Task: estimate the PBE0-D3(BJ)/SMD//B3LYP-D4 result for neutral aqueous hydrolysis of SiF3–NHBH2 (a cluster mimicking SiBN) at the Si–N bond (associative pathway in pure water, 3 extra explicit H2O) (remark: this method missed its lab check; ωB97M-V's Si-N barriers are far below those from measured etch rates).
Answer: Gibbs energy of activation at 25 °C taken as the largest increase from the reactants or any preceding minimum 47.6 kJ/mol and log10 of the Eyring rate constant per bond (s⁻¹) in pure water at 25 °C 4.5

Task: estimate the r²SCAN-D4/SMD//B3LYP-D4 result for hydrolytic cleavage of the molybdenum–oxygen bond of the MoO3 model compound MoO2(OH)-OMoO2OH by H3O⁺ in aqueous acid (microsolvated by 2 additional H2O, c(etchant) = 1 mol/L, bond hydrolysis) (remark: this method missed its lab check; the metal has fewer neighbors than in many solids, so may react far more easily than its film; the metal may hold too few waters; ωB97M-V's barriers on metals are below measured ones; forms with a further bridge, which can be much lower, were left out).
Answer: Gibbs energy of activation at 25 °C taken as the largest increase from the reactants or any preceding minimum 44.5 kJ/mol and log10(k_Eyring/s⁻¹) per bond at 25 °C with 1 mol/L etchant 5.0

Q: What does r²SCAN-D4/SMD//B3LYP-D4 give for the aqueous cleavage of the Si-H bond of SiH2(NH2)-H (a cluster model of hydrogen-rich nitride or polysilazane) by OH⁻ (3 further explicit waters, etchant at 1 mol/L, associative path) (remark: this method missed its lab check)?
A: The Gibbs energy of activation at 25 °C taken as the largest increase from the reactants or any preceding minimum is 40.7 kJ/mol and the log10(k_Eyring/s⁻¹) per bond at 25 °C with 1 mol/L etchant is 5.7.

Task: estimate the ωB97M-V/SMD//B3LYP-D4 result for the aqueous cleavage of the Hf-N bond of Hf(OH)3-NH2 (a cluster model of the oxidised surface of a nitride of Hf) by acid hydrolysis with H3O⁺ (3 further explicit waters, etchant at 1 mol/L, hydrolysis) (remark: this method missed its lab check; the metal has fewer neighbors than in many solids, so may react far more easily than its film; the metal may hold too few waters; ωB97M-V's barriers on metals are below measured ones).
Answer: Gibbs energy of activation at 25 °C taken as the largest increase from the reactants or any preceding minimum 42.9 kJ/mol and log10(k_Eyring/s⁻¹) per bond at 25 °C with 1 mol/L etchant 5.3

Task: estimate the LC-ωPBE-D3(BJ)/SMD//B3LYP-D4 result for Ti(OH)3-NH2 + HO2⁻ in water, Ti-N cleavage with the O-O bond of HO2⁻ preserved (cluster model of the oxidized surface of a nitride of Ti) (pathway other than the lowest located, new ligand first coordinates at the metal center, 3 additional waters treated explicitly, 1 molar etchant) (remark: this method missed its lab check; the metal has fewer neighbors than in many solids, so may react far more easily than its film; the metal may hold too few waters; ωB97M-V's barriers on metals are below measured ones).
Answer: Gibbs energy of activation at 25 °C taken as the largest increase from the reactants or any preceding minimum 36.5 kJ/mol

Task: estimate the ωB97M-V/C-PCM//B3LYP-D4 result for the aqueous oxidation of the Ge-Te bond of GeH2(OH)-TeGeH3 (a cluster model of GeTe) by Br2 (3 further explicit waters, etchant at 1 mol/L, an alternative to the lowest path found, multistep oxidation) (remark: this method missed its lab check; rough, as a constrained structure stands in for a saddle).
Answer: Gibbs energy of activation at 25 °C taken as the largest increase from the reactants or any preceding minimum 35.2 kJ/mol

Q: What does r²SCAN-D4/SMD//B3LYP-D4 give for the aqueous cleavage of the Si-Si bond of SiF3-SiH2PH2 (a cluster model of phosphorus-doped silicon) by F⁻ (3 added explicit waters, c(etchant) = 1 mol/L, along the associative path) (remark: this method missed its lab check)?
A: The Gibbs energy of activation at 25 °C taken as the largest increase from the reactants or any preceding minimum is 61.3 kJ/mol and the log10(k_Eyring/s⁻¹) per bond at 25 °C with 1 mol/L etchant is 2.0.

Task: estimate the PBE0-D3(BJ)/SMD//B3LYP-D4 result for aqueous-phase rupture of the Ti–O linkage in Ti(OH)3-OTi(OH)3, a cluster mimicking TiO2, by HF2⁻ in the presence of NH4⁺ (microsolvated by 3 additional waters, etchant at 1 mol L⁻¹ with its components already associated, alternative to the lowest-energy path found, new group first adds to the metal) (remark: this method missed its lab check; the metal has fewer neighbors than in many solids, so may react far more easily than its film; the metal may hold too few waters; ωB97M-V's barriers on metals are below measured ones; forms with a further bridge, which can be much lower, were left out).
Answer: Gibbs energy of activation at 25 °C taken as the largest increase from the reactants or any preceding minimum 55.6 kJ/mol

Q: What does r²SCAN-D4/SMD//B3LYP-D4 give for the aqueous cleavage of the Ge-Ge bond of Ge(OH)2F-GeH3 (a cluster model of germanium) by F⁻ (3 further explicit waters, etchant at 1 mol/L, an alternative to the lowest path found, associative path) (remark: this method missed its lab check; ωB97M-V's barriers for Ge and SiGe are far above those from measured etch rates)?
A: The Gibbs energy of activation at 25 °C taken as the largest increase from the reactants or any preceding minimum is 129.3 kJ/mol.

Q: What does ωB97M-V/C-PCM//B3LYP-D4 give for the aqueous cleavage of the Si-N bond of Si(SiH3)(NH2)2-NHSiH3 (a cluster model of silicon-rich nitride) by HF with H3O⁺ (3 additional explicit water molecules, 1 M preassociated etchant, associative pathway) (remark: this method missed its lab check; probably overstates the barrier, as another protonated group would leave first; ωB97M-V's Si-N barriers are far below those from measured etch rates)?
A: The Δ‡G at 25 °C (greatest increase from the reactants or any preceding local minimum, counting those off the path) is 49.0 kJ/mol and the log10 of the Eyring rate constant per bond (s⁻¹) at 25 °C and 1 M preassociated etchant is 4.2.

Task: estimate the r²SCAN-D4/SMD//B3LYP-D4 result for the Si-N cleavage reaction in silicon nitride wet etching by aqueous HF2⁻ (model cluster Si(OH)3-NHSiH3) (6 added explicit waters, c(etchant) = 1 mol/L, along the associative path) (remark: this method missed its lab check; ωB97M-V's Si-N barriers are far below those from measured etch rates).
Answer: Gibbs energy of activation at 25 °C taken as the largest increase from the reactants or any preceding minimum 46.0 kJ/mol and log10(k_Eyring/s⁻¹) per bond at 25 °C with 1 mol/L etchant 4.7

Task: estimate the LC-ωPBE-D3(BJ)/SMD//B3LYP-D4 result for the Si-N cleavage reaction in silicon nitride wet etching by aqueous HF2⁻ (model cluster Si(NH2)2(OH)-NHSiH3) (+1 explicit H2O, [etchant] = 1 M, associative route) (remark: this method missed its lab check; probably overstates the barrier, as another protonated group would leave first; with so few waters the barrier may be far off; ωB97M-V's Si-N barriers are far below those from measured etch rates).
Answer: Gibbs energy of activation at 25 °C taken as the largest increase from the reactants or any preceding minimum 66.0 kJ/mol and log10(k_Eyring/s⁻¹) per bond at 25 °C with 1 mol/L etchant 1.2

Task: estimate the ωB97M-V/C-PCM//B3LYP-D4 result for the reaction in which H2O2 in water oxidizes the cadmium–selenium bond of the CdSe model cluster Cd(OH)(H2O)2-SeH (1 M etchant, +3 explicit H2O, multi-step oxidation) (remark: this method missed its lab check; probably too high, as this functional overestimates saddles with a long O-O bond; the metal has fewer neighbors than in many solids, so may react far more easily than its film; the metal may hold too few waters; ωB97M-V's barriers on metals are below measured ones).
Answer: Gibbs energy of activation at 25 °C taken as the largest increase from the reactants or any preceding minimum 125.5 kJ/mol and log10(k_Eyring/s⁻¹) per bond at 25 °C with 1 mol/L etchant -9.2

Task: estimate the DLPNO-CCSD(T)/CBS//B3LYP-D4 plus ωB97M-V/SMD solvation result for the aqueous cleavage of the Si-B bond of Si(OH)3-BH3⁻ (a cluster model of boron-doped silicon) by F⁻ (3 more waters included explicitly, 1 mol dm⁻³ etchant, proceeds dissociatively) (remark: this method missed its lab check; continuum solvation is poor at so high a charge).
Answer: Gibbs energy of activation at 25 °C taken as the largest increase from the reactants or any preceding minimum 157.3 kJ/mol and log10(k_Eyring/s⁻¹) per bond at 25 °C with 1 mol/L etchant -14.8

Q: What does LC-ωPBE-D3(BJ)/SMD//B3LYP-D4 give for the aqueous cleavage of the Si-O bond of Si(OH)3-OAl(OH)3⁻ (a cluster model of a silicate of Al) by F⁻ (explicit solvation by 3 further H2O, 1 mol dm⁻³ etchant, associative mechanism as an alternative to the lowest route found) (remark: this method missed its lab check; continuum solvation is poor at so high a charge; the metal has fewer neighbors than in many solids, so may react far more easily than its film; the metal may hold too few waters; forms with a further bridge, which can be much lower, were left out)?
A: The Gibbs energy of activation at 25 °C taken as the largest increase from the reactants or any preceding minimum is 108.9 kJ/mol.

Q: What does r²SCAN-D4/SMD//B3LYP-D4 give for the aqueous cleavage of the Ge-Ge bond of GeH(OH)2-GeH3 (a cluster model of germanium) by water (helped by NH3) (3 further explicit waters, etchant at 1 mol/L, associative path) (remark: this method missed its lab check; ωB97M-V's barriers for Ge and SiGe are far above those from measured etch rates)?
A: The Gibbs energy of activation at 25 °C taken as the largest increase from the reactants or any preceding minimum is 92.7 kJ/mol and the log10(k_Eyring/s⁻¹) per bond at 25 °C with 1 mol/L etchant is -3.4.

Q: What does PBE0-D3(BJ)/SMD//B3LYP-D4 give for the aqueous cleavage of the Si-Si bond of SiF3-SiH2CH3 (a cluster model of carbon-doped silicon) by HF2⁻ (3 further explicit waters, etchant at 1 mol/L, associative path) (remark: this method missed its lab check)?
A: The Gibbs energy of activation at 25 °C taken as the largest increase from the reactants or any preceding minimum is 88.9 kJ/mol and the log10(k_Eyring/s⁻¹) per bond at 25 °C with 1 mol/L etchant is -2.8.

Q: What does ωB97M-V/SMD//B3LYP-D4 give for the aqueous cleavage of the Si-N bond of Si(OH)2-NH in the ring Si(OH)2NH(SiH2NH) (a cluster model of silicon nitride) by HF (3 further explicit waters, etchant at 1 mol/L, direct path with no adduct) (remark: this method missed its lab check; ωB97M-V's Si-N barriers are far below those from measured etch rates)?
A: The Gibbs energy of activation at 25 °C taken as the largest increase from the reactants or any preceding minimum is 20.8 kJ/mol and the log10(k_Eyring/s⁻¹) per bond at 25 °C with 1 mol/L etchant is 9.2.

Task: estimate the PBE0-D3(BJ)/SMD//B3LYP-D4 result for the aqueous cleavage of the Ti-O bond of Ti(OH)3-OTi(OH)3 (a cluster model of TiO2) by acid hydrolysis with H3O⁺ (4 further explicit waters, etchant at 1 mol/L, hydrolysis) (remark: this method missed its lab check; the metal has fewer neighbors than in many solids, so may react far more easily than its film; the metal may hold too few waters; ωB97M-V's barriers on metals are below measured ones; forms with a further bridge, which can be much lower, were left out).
Answer: Gibbs energy of activation at 25 °C taken as the largest increase from the reactants or any preceding minimum 56.5 kJ/mol and log10(k_Eyring/s⁻¹) per bond at 25 °C with 1 mol/L etchant 2.9

Task: estimate the PBE0-D3(BJ)/SMD//B3LYP-D4 result for the aqueous cleavage of the Si-O bond of SiF3-OSi(OH)3 (a cluster model of SiO2) by water (helped by F⁻) (3 further explicit waters, etchant at 1 mol/L, an alternative to the lowest path found, associative path) (remark: this method missed its lab check; the vibrations don't confirm a saddle).
Answer: Gibbs energy of activation at 25 °C taken as the largest increase from the reactants or any preceding minimum 48.9 kJ/mol

Task: estimate the r²SCAN-D4/SMD//B3LYP-D4 result for Ge-Ge bond cleavage in Ge(GeH3)3-GeH3 (a cluster model of germanium) by NH2O⁻ in aqueous solution (reactants plus 3 explicit H2O, etchant conc. 1 M, direct non-adduct route) (remark: this method missed its lab check; ωB97M-V's barriers for Ge and SiGe are far above those from measured etch rates).
Answer: Gibbs energy of activation at 25 °C taken as the largest increase from the reactants or any preceding minimum 123.0 kJ/mol and log10(k_Eyring/s⁻¹) per bond at 25 °C with 1 mol/L etchant -8.7

Q: What does ωB97M-V/C-PCM//B3LYP-D4 give for the aqueous cleavage of the Si-N bond of SiF3-N(CH3)SiH3 (a cluster model of SiCN) by HF2⁻ (3 further explicit waters, etchant at 1 mol/L, associative path) (remark: this method missed its lab check; ωB97M-V's Si-N barriers are far below those from measured etch rates)?
A: The Gibbs energy of activation at 25 °C taken as the largest increase from the reactants or any preceding minimum is 33.6 kJ/mol and the log10(k_Eyring/s⁻¹) per bond at 25 °C with 1 mol/L etchant is 6.9.

Q: What does PBE0-D3(BJ)/SMD//B3LYP-D4 give for the ZrF3-NH2 + HF2⁻ reaction in water (Zr–N cleavage, cluster model of an oxidized Zr nitride surface) (3 extra explicit H2O, [etchant] = 1 M, incoming ligand coordinates to the metal first) (remark: this method missed its lab check; the metal has fewer neighbors than in many solids, so may react far more easily than its film; the metal may hold too few waters; ωB97M-V's barriers on metals are below measured ones)?
A: The Gibbs energy of activation at 25 °C taken as the largest increase from the reactants or any preceding minimum is 46.9 kJ/mol and the log10(k_Eyring/s⁻¹) per bond at 25 °C with 1 mol/L etchant is 4.6.

Q: What does ωB97M-V/C-PCM//B3LYP-D4 give for Ge-H bond oxidation by H2O2 with NH3 in aqueous solution, Ge(GeH3)3-H cluster model of germanium (one-step oxidation by 1 molar preassociated etchant with 3 added explicit waters) (remark: this method missed its lab check; probably too high, as this functional overestimates saddles with a long O-O bond; ωB97M-V's barriers for Ge and SiGe are far above those from measured etch rates)?
A: The Gibbs energy of activation at 25 °C taken as the largest increase from the reactants or any preceding minimum is 170.7 kJ/mol and the log10 of the Eyring rate constant per bond (s⁻¹) at 25 °C and 1 M preassociated etchant is -17.1.

Q: What does ωB97M-V/SMD//B3LYP-D4 give for the aqueous cleavage of the Ge-Ge bond of Ge(GeH3)2(OH)-GeH3 (a cluster model of germanium) by HF with H3O⁺ (3 further explicit waters, etchant at 1 mol/L, its parts already together, associative path) (remark: this method missed its lab check; ωB97M-V's barriers for Ge and SiGe are far above those from measured etch rates)?
A: The Gibbs energy of activation at 25 °C taken as the largest increase from the reactants or any preceding minimum is 147.0 kJ/mol and the log10 of the Eyring rate constant per bond (s⁻¹) at 25 °C and 1 M preassociated etchant is -13.0.

Task: estimate the PBE0-D3(BJ)/SMD//B3LYP-D4 result for HF2⁻-mediated Si–Ge bond scission in the SiGe model cluster Si(GeH3)(SiH3)(OH)-GeH3 in water (3 added explicit waters, c(etchant) = 1 mol/L, along the associative path) (remark: this method missed its lab check; ωB97M-V's barriers for Ge and SiGe are far above those from measured etch rates).
Answer: Gibbs energy of activation at 25 °C taken as the largest increase from the reactants or any preceding minimum 64.0 kJ/mol and log10(k_Eyring/s⁻¹) per bond at 25 °C with 1 mol/L etchant 1.6

Q: What does ωB97M-V/SMD//B3LYP-D4 give for the aqueous cleavage of the Ge-Ge bond of GeH2(GeH3)-GeH3 (a cluster model of germanium) by water (no further explicit waters, etchant at 1 mol/L, direct path with no adduct) (remark: this method missed its lab check; ωB97M-V's barriers for Ge and SiGe are far above those from measured etch rates)?
A: The Gibbs energy of activation at 25 °C taken as the largest increase from the reactants or any preceding minimum is 197.8 kJ/mol and the log10 of the Eyring rate constant per bond (s⁻¹) in pure water at 25 °C is -21.9.

Q: What does r²SCAN-D4/SMD//B3LYP-D4 give for the aqueous cleavage of the In-N bond of In(OH)2(H2O)-NHIn(OH)2(H2O) (a cluster model of InN) by acid hydrolysis with H3O⁺ (3 further explicit waters, etchant at 1 mol/L, hydrolysis) (remark: this method missed its lab check; the metal has fewer neighbors than in many solids, so may react far more easily than its film; the metal may hold too few waters; ωB97M-V's barriers on metals are below measured ones; forms with a further bridge, which can be much lower, were left out)?
A: The Gibbs energy of activation at 25 °C taken as the largest increase from the reactants or any preceding minimum is 75.3 kJ/mol and the log10(k_Eyring/s⁻¹) per bond at 25 °C with 1 mol/L etchant is -0.4.

Q: What does LC-ωPBE-D3(BJ)/SMD//B3LYP-D4 give for the aqueous cleavage of the Ge-Si bond of Ge(OH)2-Si on an edge of a ten-atom cage cut from silicon and capped with H, as on a (100) face, with Si elsewhere (a cluster model of SiGe) by water (alt. to lowest path found, associative mechanism, pure H₂O, 3 additional explicit H₂O) (remark: this method missed its lab check; ωB97M-V's barriers for Ge and SiGe are far above those from measured etch rates)?
A: The Gibbs energy of activation at 25 °C taken as the largest increase from the reactants or any preceding minimum is 150.8 kJ/mol.

Task: estimate the r²SCAN-D4/SMD//B3LYP-D4 result for the aqueous cleavage of the In-O bond of In(OH)2(H2O)-OIn(OH)2(H2O) (a cluster model of In2O3) by HF with H3O⁺ (3 further explicit waters, etchant at 1 mol/L, its parts already together, a path on which the metal first binds the new group) (remark: this method missed its lab check; a structure keeps a stray imaginary mode; the metal has fewer neighbors than in many solids, so may react far more easily than its film; the metal may hold too few waters; ωB97M-V's barriers on metals are below measured ones; forms with a further bridge, which can be much lower, were left out).
Answer: Gibbs energy of activation at 25 °C taken as the largest increase from the reactants or any preceding minimum 45.1 kJ/mol and log10 of the Eyring rate constant per bond (s⁻¹) at 25 °C and 1 M preassociated etchant 4.9

Q: What does LC-ωPBE-D3(BJ)/SMD//B3LYP-D4 give for the aqueous cleavage of the Sn-O bond of Sn(OH)-OSnOH (a cluster model of SnO) by HF (3 further explicit waters, etchant at 1 mol/L, a path on which the metal first binds the new group) (remark: this method missed its lab check; rough, as its top isn't a saddle; the metal has fewer neighbors than in many solids, so may react far more easily than its film; the metal may hold too few waters; ωB97M-V's barriers on metals are below measured ones; forms with a further bridge, which can be much lower, were left out)?
A: The Gibbs energy of activation at 25 °C taken as the largest increase from the reactants or any preceding minimum is 30.2 kJ/mol and the log10(k_Eyring/s⁻¹) per bond at 25 °C with 1 mol/L etchant is 7.5.

Q: What does ωB97M-V/C-PCM//B3LYP-D4 give for HF2⁻-mediated Hf–O bond scission in the HfO2 model cluster HfF3-OHf(OH)3 in water (pathway other than the lowest located, new ligand first coordinates at the metal center, 3 additional waters treated explicitly, 1 molar etchant) (remark: this method missed its lab check; the metal has fewer neighbors than in many solids, so may react far more easily than its film; the metal may hold too few waters; ωB97M-V's barriers on metals are below measured ones; forms with a further bridge, which can be much lower, were left out)?
A: The Gibbs energy of activation at 25 °C taken as the largest increase from the reactants or any preceding minimum is 57.1 kJ/mol.